Calculated properties

## niobium boride (Nb<sub>3</sub>B<sub>4</sub>) (Immm, orthorhombic)
r²SCAN results
temperature coefficient of resistivity at 300 K: 0.46 % per K
ρ(77 K): 0.66 micro-ohm cm
lowest 8 nm nanowire resistivity among the three axes at 300 K: 19 micro-ohm cm
current-weighted carrier mean free path ℓ (300 K): 11 nm
transport relaxation time τ<sub>tr</sub> (Drude model, 300 K): 15 fs
electronic contribution to the thermal conductivity at 300 K (Wiedemann–Franz law): 74 W m⁻¹ K⁻¹